* Cs$_3$IBr$_2$ in P-3m1, #164: HSE theoretical E$_g$^dir 4.97 eV, bandgap calculated with spin–orbit coupling (SOC) 4.65 eV, theoretical smallest direct gap including spin–orbit coupling (SOC) 4.65 eV
* Bi2MgO5 in P21/c: r2SCAN shifted to the HSE06 gap refractive index at 589 nm nearly normal to the bc plane 2.29, n(589 nm) at 3° from c 2.53, refractive index at 589 nm for light polarized along b 2.67